Formula, Space group, System, Functional, Remark, Result
gas-phase dissociation ZnMe2(thf) → ZnMe2 + THF, -, thf: tetrahydrofuran, r²SCAN-D4//ωB97X-D3(BJ), not checked against measurements, bond dissociation energy D_0 0.28 eV
HfO2/Si(001) interface, -, "model's 2 Si atoms bonded to two Si, one H and one O in the Si in a stack", PBEsol on HSE06 geometries, atoms' shifts narrowly missed their lab check; one small model of the interface; the frozen core made Si's shifts 12% too large in test molecules, "site-averaged Si 2p XPS binding energy shift from the mean peak position inside the Si (initial-state approximation) 0.38 eV; minimum Si 2p binding energy shift without final-state screening, measured from the average line inside the silicon 0.23 eV; upper end of the range of initial-state Si 2p BE shifts from the mean line inside the Si 0.54 eV"
H-passivated Si(111), -, "reaction SnCl4(g) + H* → SnCl3* + HCl(g) (exchange with a surface group; the two bonds swap partners) at a surface Si atom, computational cell spanning 1.15 nm^2", r²SCAN+rVV10, "its k-points omit Γ, so the gap may be too wide", energy of the slab's highest occupied state with respect to vacuum prior to reaction -5.00 eV; lowest unoccupied eigenvalue of the slab prior to the step (E_vac = 0) -3.74 eV
Pt(MeCp) adsorbed on Pt(111), -, -, rev-vdW-DF2, -, total net Bader charge summed over the adsorbate atoms 0.44 e; work function shift on adsorption at 1 adsorbate per 1.29 nm² -1.45 eV; top harmonic vibrational frequency of the adsorbed species 3161 cm^-1
Si(CH3)2(OH)(a) → Si(CH3)(OH)(a) + CH3(a) on the ruthenium (0001) surface, -, -, r²SCAN+rVV10//rev-vdW-DF2, the same calculation in rev-vdW-DF2 missed its lab check, energy barrier for the surface reaction from the adsorbed initial state 0.25 eV
"HO2⁻ oxidation of the germanium–hydrogen bond of Ge(GeH3)F2-H, a cluster representing germanium, in aqueous medium", -, "3 additional explicit water molecules, 1 M etchant, stepwise oxidation", LC-ωPBE-D3(BJ)/SMD//B3LYP-D4, this method missed its lab check; the change with temperature is unreliable; ωB97M-V's barriers for Ge and SiGe are far above those from measured etch rates, "log₁₀(k_TST/s⁻¹) per bond (80 °C, [etchant] = 1 M) -8.8"
gaseous Sb(SH)⁻, -, "doublet, anion of: (sulfanyl)antimony", ωB97X-D3(BJ), -, Hirshfeld charge on Sb -0.66 e; Hirshfeld charge on the SH ligand -0.34 e; Hirshfeld spin density on Sb 0.91; Hirshfeld spin population on the sulfanyl ligand 0.10
As4BaCu8, I4/m, r2SCAN-relaxed structure, r²SCAN+SOC + Boltzmann transport with a constant mean free path, the same calculation in r2SCAN missed its lab check; so anisotropic that a polycrystal's value can lie far from the mean, apparent carrier conc. n_Hall at 295 K (from magnitude of avg. R_H) 1.49 ×10²² cm⁻³; Hall mobility at 295 K divided by the mean free path in nm 1.82 cm² V⁻¹ s⁻¹
clean Ge(001)-2×1 at an in-plane strain of −1.5%, -, "reaction SiH2Cl2(g) → SiH2Cl* + Cl* (dissociative adsorption; the two halves go to facing atoms of two dimer rows) at whichever two nearby dimer atoms give the lowest path (bare Ge and bare Ge), 2.48 nm² simulation cell", r²SCAN+rVV10, -, ZPE correction to the adsorption energy of the unreacted adsorbed state 0.01 eV; ZPE(product) − ZPE(separated reactants) 0.01 eV
one silicon atom incorporated on the aluminum sublattice in the outermost plane of the aluminum-terminated (100) face of NiAl, -, -, BEEF-vdW on rescaled rev-vdW-DF2 geometries, the same calculation in rev-vdW-DF2 missed its lab check on pure metals; the clean slab may be magnetic, "E_sub (Si replacing Al, solid Si and Al as references) 0.32 eV"
O-vacancy defect near the interface of an amorphous SiO2 film on amorphous InGaZnO4, -, "5.9 Å into the amorphous SiO2 from interface 2, total charge 0, reaction: Si-Si + HF → Si-F + H-Si", HISS, one path at one site in one model; not checked against measurements, "TS energy referenced to the separated reactants, neutral site and gas-phase HF 1.62 eV; relative energy of the final state (zero: separated neutral site and HF gas molecule) -0.62 eV"
uncovered (111) face of rhodium, -, "C atom (bonded to 3 H and N; one of 8 alike) of intact adsorbed Zr(NMe2)4, adsorbate coverage of 1.01 per nm²", r²SCAN on r²SCAN+rVV10 geometries, -, Q_Bader of C (ground state) 0.28 e; Bader charge of C with the core hole (hole charge included) -0.80 e; change in adsorbate Bader electron population from the ground state to the core-hole state (overestimates electron transfer) 0.58; max–min spread in initial-state C 1s chemical shifts among like atoms 0.38 eV